DFT results

Q: What does PBEsol give for Ba2CoB2O6 (space group R-3m) (under biaxial strain of +1.2% in the (0001) plane)?
A: The net spin moment is 0.27 μ_B/atom.